DFT-PBEsol run on ordered CdS0.5Se0.5 (P4/mmm), uniaxial strain ∥ [001]: +1.6%, transverse dimensions constant finished: strain energy per atom = 1.760 meV/atom, uniaxial stress σ (positive in tension) = 1.977 GPa
SevenNet-0 (machine-learned potential) run on TaNbO4 (Cmmm), at 4 GPa finished: average volume per atom = 11.9 Å³/atom
PET-OMat-S (machine-learned potential) run on Zr3Sn3N8 (R3) finished: lowest Γ-point phonon frequency excluding acoustic modes (imaginary reported as negative) = 78.85 1/cm
PET-OMat-S (machine-learned potential) run on Hf5SiN8 (R-3m) finished: average volume per atom = 12.5 Å³/atom
DFT (LDA) run on hexavanadium tridecaoxide (V6O13) (C2/m), -1.5% isotropic strain within the (001) plane finished: electronic density of states near the Fermi level (within about 0.4 eV) = 0.363 states/eV per atom, spin polarization near EF = 46.18 %, maximum site-projected spin moment = 1.052 μ_B
DFT-PBEsol run on Pb3SSe2 (P-3m1) finished: K0 = 54 GPa
DFT (r2SCAN) run on RuCrCl6, sheet finished: maximum site-projected spin moment = 2.879 μ_B
DFT (LDA) run on InAl2NP2 (I-4m2) (remark: doubtful: the gap is so narrow that the bands may be inverted) finished: average electron effective mass = 0.08 mₑ
PET-OMat-S (machine-learned potential) run on thallium bismuth disulfide (TlBiS2) (R-3m), [11-20] axis strained uniaxially by -1.2% (remark: without LO-TO splitting) finished: ω_max(Γ) = 238 1/cm
DFT (LDA) run on scandium orthoniobate (ScNbO4) (P-4m2) finished: average volume per atom = 10.1 Å³/atom
B3LYP run on zinc-blende Si0.5Ge0.5 (F-43m) finished: calculated Eg (direct) = 2.649 eV
DFT-PBEsol run on Hf3MoC4 (Pm-3m) finished: E_f = -0.74 eV atom⁻¹